{"compound": "layered hexagonal AlN doped with 33.3 cat% Lu, held flat", "system": "clamped to the wurtzite phase's (0001) plane at +3% biaxial strain, one quasi-random Al32Lu16N48 cell", "method": "r2SCAN+rVV10", "remark": "not checked against measurements", "energy relative to the wurtzite film [meV per formula unit]": 155.0}
{"compound": "layered hexagonal AlN doped with 8.33 cat% Sc, held flat", "system": "clamped to the wurtzite phase's (0001) plane at 0% biaxial strain, one quasi-random Al44Sc4N48 cell", "method": "r2SCAN+rVV10", "remark": "not checked against measurements", "energy relative to the wurtzite film [meV per formula unit]": 379.1}
{"compound": "layered hexagonal GaN doped with 33.3 cat% In, held flat", "system": "clamped to the wurtzite phase's (0001) plane at -3% biaxial strain, one quasi-random Ga32In16N48 cell", "method": "GGA-PBEsol", "remark": "not checked against measurements", "energy relative to the wurtzite film [meV per formula unit]": 588.4}
{"compound": "layered hexagonal GaN doped with 8.33 cat% Lu, held flat", "system": "clamped to the wurtzite phase's (0001) plane at 0% biaxial strain, one quasi-random Ga44Lu4N48 cell", "method": "LDA", "remark": "not checked against measurements", "energy relative to the wurtzite film [meV per formula unit]": 514.2}
{"compound": "layered hexagonal (held flat) GaN with Sc on 50% of the cation sites", "system": "clamped to the wurtzite phase's (0001) plane at -3% biaxial strain, one quasi-random Ga24Sc24N48 cell", "method": "GGA-PBEsol", "remark": "not checked against measurements", "energy relative to the wurtzite film [meV per formula unit]": 346.0}
{"compound": "layered hexagonal GaN doped with 16.7 cat% B, held flat", "system": "clamped to the wurtzite phase's (0001) plane at -2% biaxial strain, one quasi-random Ga40B8N48 cell", "method": "GGA-PBEsol", "remark": "not checked against measurements", "energy relative to the wurtzite film [meV per formula unit]": 445.7}
{"compound": "layered hexagonal (held flat) AlN with B on 16.7% of the cation sites", "system": "clamped to the wurtzite phase's (0001) plane at -3% biaxial strain, one quasi-random Al40B8N48 cell", "method": "r2SCAN+rVV10", "remark": "not checked against measurements", "energy relative to the wurtzite film [meV per formula unit]": 472.4}
{"compound": "layered hexagonal Al₀.₆₇Sc₀.₃₃N doped with 8.33 cat% B, held flat", "system": "clamped to the wurtzite phase's (0001) plane at +2% biaxial strain, one quasi-random Al28Sc16B4N48 cell", "method": "LDA", "remark": "not checked against measurements", "energy relative to the wurtzite film [meV per formula unit]": 99.9}
{"compound": "layered hexagonal (held flat) Al0.75Sc0.25N with Ga on 8.33% of the cation sites", "system": "clamped to the wurtzite phase's (0001) plane at -1% biaxial strain, one quasi-random Al32Sc12Ga4N48 cell", "method": "HSE06 on r2SCAN+rVV10 geometries", "remark": "not checked against measurements", "energy relative to the wurtzite film [meV per formula unit]": 379.7}
{"compound": "layered hexagonal AlN doped with 8.33 cat% In, held flat", "system": "clamped to the wurtzite phase's (0001) plane at 0% biaxial strain, one quasi-random Al44In4N48 cell", "method": "HSE06 on r2SCAN+rVV10 geometries", "remark": "not checked against measurements", "energy relative to the wurtzite film [meV per formula unit]": 468.6}
{"compound": "layered hexagonal (held flat) GaN with B on 8.33% of the cation sites", "system": "clamped to the wurtzite phase's (0001) plane at +1% biaxial strain, one quasi-random Ga44B4N48 cell", "method": "r2SCAN+rVV10", "remark": "not checked against measurements", "energy relative to the wurtzite film [meV per formula unit]": 449.2}
{"compound": "layered hexagonal AlN doped with 8.33 cat% La, held flat", "system": "clamped to the wurtzite phase's (0001) plane at 0% biaxial strain, one quasi-random Al44La4N48 cell", "method": "r²SCAN", "remark": "not checked against measurements", "energy relative to the wurtzite film [meV per formula unit]": 444.3}
{"compound": "layered hexagonal Al₀.₆₇Sc₀.₃₃N doped with 16.7 cat% La, held flat", "system": "clamped to the wurtzite phase's (0001) plane at -2% biaxial strain, one quasi-random Al24Sc16La8N48 cell", "method": "r²SCAN", "remark": "not checked against measurements", "energy relative to the wurtzite film [meV per formula unit]": 336.6}
{"compound": "layered hexagonal Al₀.₇₅Sc₀.₂₅N doped with 16.7 cat% La, held flat", "system": "clamped to the wurtzite phase's (0001) plane at -2% biaxial strain, one quasi-random Al28Sc12La8N48 cell", "method": "HSE06 on r2SCAN+rVV10 geometries", "remark": "not checked against measurements", "energy relative to the wurtzite film [meV per formula unit]": 379.7}
{"compound": "layered hexagonal AlN doped with 41.7 cat% Sc, held flat", "system": "clamped to the wurtzite phase's (0001) plane at -1% biaxial strain, one quasi-random Al28Sc20N48 cell", "method": "r²SCAN", "remark": "not checked against measurements", "energy relative to the wurtzite film [meV per formula unit]": 254.5}
{"compound": "layered hexagonal AlN doped with 33.3 cat% Sc, held flat", "system": "clamped to the wurtzite phase's (0001) plane at -2% biaxial strain, one quasi-random Al32Sc16N48 cell", "method": "r2SCAN+rVV10", "remark": "not checked against measurements", "energy relative to the wurtzite film [meV per formula unit]": 378.6}
{"compound": "layered hexagonal GaN doped with 16.7 cat% Gd, held flat", "system": "clamped to the wurtzite phase's (0001) plane at +2% biaxial strain, one quasi-random Ga40Gd8N48 cell", "method": "r²SCAN", "remark": "not checked against measurements", "energy relative to the wurtzite film [meV per formula unit]": 375.9}
{"compound": "layered hexagonal (held flat) Al0.75Sc0.25N with La on 8.33% of the cation sites", "system": "clamped to the wurtzite phase's (0001) plane at -1% biaxial strain, one quasi-random Al32Sc12La4N48 cell", "method": "HSE06 on r2SCAN+rVV10 geometries", "remark": "not checked against measurements", "energy relative to the wurtzite film [meV per formula unit]": 401.9}
{"compound": "layered hexagonal (held flat) AlN with B on 4.17% of the cation sites", "system": "clamped to the wurtzite phase's (0001) plane at +2% biaxial strain, one quasi-random Al46B2N48 cell", "method": "r2SCAN+rVV10", "remark": "not checked against measurements", "energy relative to the wurtzite film [meV per formula unit]": 293.9}
{"compound": "layered hexagonal (held flat) Al0.67Sc0.33N with Ga on 8.33% of the cation sites", "system": "clamped to the wurtzite phase's (0001) plane at 0% biaxial strain, one quasi-random Al28Sc16Ga4N48 cell", "method": "GGA-PBEsol", "remark": "not checked against measurements", "energy relative to the wurtzite film [meV per formula unit]": 205.7}
{"compound": "layered hexagonal GaN doped with 16.7 cat% La, held flat", "system": "clamped to the wurtzite phase's (0001) plane at -2% biaxial strain, one quasi-random Ga40La8N48 cell", "method": "LDA", "remark": "not checked against measurements", "energy relative to the wurtzite film [meV per formula unit]": 474.1}